Computed values

Task: estimate the harmonic transition-state theory on rev-vdW-DF2 result for the reaction Ir(CH<sub>2</sub>CHCH<sub>2</sub>)* + O* → Ir(CH<sub>2</sub>CHCH)* + OH* on the Ir(100) surface (remark: this method missed its lab check on barriers).
Answer: log10 of the forward rate coefficient in s⁻¹ per surface site at 200 °C, for unit coverages of the reactants 6.1, log10 of the forward rate coefficient in s⁻¹ per surface site at 300 °C, for unit coverages of the reactants 7.3, log10 of the forward rate coefficient in s⁻¹ per surface site at 400 °C, for unit coverages of the reactants 8.1 and log10(k<sub>rev</sub>/s⁻¹) at 300 °C, per site at unit coverages 4.9

Q: What does harmonic transition-state theory on optB88-vdW//rev-vdW-DF2 give for the reaction Mo(N(CH<sub>3</sub>)<sub>2</sub>)4* → Mo(N(CH<sub>3</sub>)<sub>2</sub>)3* + N(CH<sub>3</sub>)<sub>2</sub>* on Mo(321) precovered with 13.2 O per nm² (periodic surface cell of 1.67 square nanometres) (remark: the same calculation in rev-vdW-DF2 missed its lab check on clean surfaces' barriers; the layer has a lower arrangement that the search missed)?
A: The log10 of the forward rate constant in s⁻¹ at 200 °C is 12.6, the log10 of the forward rate constant in s⁻¹ at 300 °C is 12.6, the log10 of the forward rate constant in s⁻¹ at 400 °C is 12.6 and the log10 γ (reaction probability per gas-phase collision with the surface, no blocking by the layer, 300 °C) is 0.0.

Task: estimate the harmonic transition-state theory on rev-vdW-DF2 result for the reaction Rh(acac)(cod)* → Rh(cyclo[CH2CH2CHCHCH2CHCHCH])(acac)* + H* on Rh(111) precovered with 23.5 B per nm² (1.57 nm² cell, acac: acetylacetonate, cod: 1,5-cyclooctadiene) (remark: this method missed its lab check on clean surfaces' barriers; the surface itself rearranges; an adsorbed state may be short-lived; the layer has a lower arrangement that the search missed; the search may have missed a lower arrangement of the layer; may be too fast, as any rise to the separated fragments isn't counted).
Answer: log10 of the forward rate constant in s⁻¹ at 200 °C -4.4, log10 of the forward rate constant in s⁻¹ at 300 °C -1.4 and log10 of the forward rate constant in s⁻¹ at 400 °C 0.8

Q: What does harmonic transition-state theory on RPBE//rev-vdW-DF2 give for CH<sub>3</sub>C(CH)CH<sub>3</sub>(ads) → CH<sub>3</sub>C(C)CH<sub>3</sub>(ads) + H(ads) on RuAl(110) with mixed Al/Ru termination?
A: The log10 of the forward rate constant in s⁻¹ at 200 °C is 11.8, the log10 of the forward rate constant in s⁻¹ at 300 °C is 12.1, the log10 of the forward rate constant in s⁻¹ at 400 °C is 12.4 and the log10(k<sub>rev</sub>/s⁻¹) at 300 °C, per site at unit coverages is 5.5.

Task: estimate the harmonic transition-state theory on r²SCAN+rVV10//rev-vdW-DF2 result for *H<sub>2</sub>O → *OH + *H on Ru(0001) predosed with chlorine to 6.9 atoms nm⁻² (periodic surface cell of 1.02 square nanometres) (remark: the same calculation in rev-vdW-DF2 missed its lab check on clean surfaces' barriers).
Answer: log10 of the forward rate constant in s⁻¹ at 200 °C 0.5, log10 of the forward rate constant in s⁻¹ at 300 °C 2.8, log10 of the forward rate constant in s⁻¹ at 400 °C 4.4, log10(k<sub>rev</sub>/s⁻¹) at 300 °C, per site at unit coverages 7.4 and log10 γ (reaction probability per gas-phase collision with the surface, no blocking by the layer, 300 °C) -6.7

Task: estimate the harmonic transition-state theory on optB88-vdW//rev-vdW-DF2 result for the reaction CH3CH2CH2* → CH3CH2CH* + H* on Mo/Si-terminated tetragonal MoSi2(110) (remark: the same calculation in rev-vdW-DF2 missed its lab check on barriers).
Answer: log10 of the forward rate constant in s⁻¹ at 200 °C 7.3, log10 of the forward rate constant in s⁻¹ at 300 °C 8.3, log10 of the forward rate constant in s⁻¹ at 400 °C 9.1 and log10(k<sub>rev</sub>/s⁻¹) at 300 °C, per site at unit coverages 7.0

Task: estimate the harmonic transition-state theory on RPBE//rev-vdW-DF2 result for the reaction CH2N(CH)CH2CH2N* → CHN(CH)CH2CH2N* + H* on Co/Si-terminated CoSi2(110).
Answer: log10 of the forward rate constant in s⁻¹ at 200 °C 8.6, log10 of the forward rate constant in s⁻¹ at 300 °C 9.5, log10 of the forward rate constant in s⁻¹ at 400 °C 10.1 and log10(k<sub>rev</sub>/s⁻¹) at 300 °C, per site at unit coverages 7.7

Q: What does harmonic transition-state theory on rev-vdW-DF2 give for Al(CH<sub>3</sub>)Cl<sub>2</sub>(ads) → Al(CH<sub>3</sub>)Cl(ads) + Cl(ads) on Al-terminated Ni<sub>2</sub>Al<sub>3</sub>(10-11) (remark: this method missed its lab check on barriers)?
A: The log10 of the forward rate constant in s⁻¹ at 200 °C is 9.1, the log10 of the forward rate constant in s⁻¹ at 300 °C is 9.8, the log10 of the forward rate constant in s⁻¹ at 400 °C is 10.3, the log10(k<sub>rev</sub>/s⁻¹) at 300 °C, per site at unit coverages is 11.0 and the log10 of the fraction of gas-phase collisions with the surface that lead to reaction at 300 °C is 0.0.

Task: estimate the harmonic transition-state theory on r²SCAN+rVV10//rev-vdW-DF2 result for the reaction Al(Me-amd)* → Al* + Me-amd* on Al/Cu-terminated θ-CuAl2(101) (Me-amd: N,N'-dimethylacetamidinate) (remark: the same calculation in rev-vdW-DF2 missed its lab check on barriers).
Answer: log10 of the forward rate constant in s⁻¹ at 200 °C 4.9, log10 of the forward rate constant in s⁻¹ at 300 °C 6.1, log10 of the forward rate constant in s⁻¹ at 400 °C 7.0 and log10(k<sub>rev</sub>/s⁻¹) at 300 °C, per site at unit coverages 9.1